Simulation summary

| compound | space group | case | observed | method | remark | result |
|---|---|---|---|---|---|---|
| Ruddlesden–Popper Cr3Sr4O10 | - | point defect S_O (site 4 of 4), x_S = 5% | - | DFT-PBEsol | not the ground state | average DOS within approximately ±0.4 eV of the Fermi level 0.437 states/eV per atom; DOS spin polarization near E_F 88.20 %; net magnetic moment of the simulation cell (spin only) 11.8 Bohr magnetons; maximum spin magnetic moment on a single atom 1.692 Bohr magnetons |
| 1T-HfTe2 | P-3m1 | S substituting for Te, 1 in 18 | - | HSE06+D3(BJ) | - | average DOS within approximately ±0.4 eV of the Fermi level 0.154 states/eV per atom |
| Ga3Pt4HfCa2 | No. 115 | neutral point defect Hf_Pt (site 2 of 3), 30-atom host supercell | - | DFT-HSE06 | - | average DOS within approximately ±0.4 eV of the Fermi level 0.462 states/eV per atom |
| silver(II) sulfate (AgSO4) | No. 2 | point defect Br_S, substitution level 1/6 | - | v2-sregTM | - | average DOS within approximately ±0.4 eV of the Fermi level 0.327 states/eV per atom |
| PdFeNb2 | No. 123 | point defect Ni_Fe, x_Ni = 25% | - | DFT (LDA) | - | average DOS within approximately ±0.4 eV of the Fermi level 0.987 states/eV per atom |
| cubic perovskite strontium ferrate(IV) | - | - | ordered moment 2.7 μB (perovskite, for Fe, 77 K, helical spin structure) | WC | - | average DOS within approximately ±0.4 eV of the Fermi level 0.233 states/eV per atom; DOS spin polarization near E_F -30.46 %; maximum spin magnetic moment on a single atom 2.866 Bohr magnetons |
| Zn4Pt2La3 | No. 12 | neutral point defect O_i, 27-atom host supercell | - | vdW-DF-cx | - | average DOS within approximately ±0.4 eV of the Fermi level 0.648 states/eV per atom |
| ZrHfCS | No. 164 | neutral point defect C_i, 32-atom host supercell | - | DFT-HSE06 | - | average DOS within approximately ±0.4 eV of the Fermi level 0.203 states/eV per atom |
| AgMgSe2O6 | No. 12 | neutral point defect O_i, 30-atom host supercell | - | DFT-HSE06 | - | average DOS within approximately ±0.4 eV of the Fermi level 0.162 states/eV per atom |
| InNi3 | No. 221 | point defect Pd_Ni, substitution level 1/24 | - | DFT-r2SCAN | - | average DOS within approximately ±0.4 eV of the Fermi level 0.746 states/eV per atom; DOS spin polarization near E_F -51.20 %; net magnetic moment of the simulation cell (spin only) 7.045 Bohr magnetons; maximum spin magnetic moment on a single atom 0.381 Bohr magnetons |
| La3Sn4Bi | I4/mcm | Ge substituting for Bi, 1 in 4 | - | r2SCAN+SOC | - | average DOS within approximately ±0.4 eV of the Fermi level 0.526 states/eV per atom |
| Mo2NbSe6 | No. 8 | - | - | DFT-r2SCAN | - | average DOS within approximately ±0.4 eV of the Fermi level 0.379 states/eV per atom |
| Nb3WS8 | Cm | - | - | DFT (LDA) | - | average DOS within approximately ±0.4 eV of the Fermi level 0.558 states/eV per atom |
| Pt8Rh | No. 139 | point defect Al_Pt (next to 11 Pt and 1 Rh), substitution level 1/24 | - | DFT-HSE06 | - | average DOS within approximately ±0.4 eV of the Fermi level 1.069 states/eV per atom |
| Cu3AsS4 | P-43m | N substituting for S, 1 in 16 | - | DFT-PBEsol | - | average DOS within approximately ±0.4 eV of the Fermi level 0.444 states/eV per atom |
| Heusler AlCo2Nb | - | point defect Ir_Co, substitution level 1/16 | - | BEEF-vdW | - | average DOS within approximately ±0.4 eV of the Fermi level 0.426 states/eV per atom; DOS spin polarization near E_F 30.57 %; net magnetic moment of the simulation cell (spin only) 15.98 Bohr magnetons; maximum spin magnetic moment on a single atom 1.127 Bohr magnetons |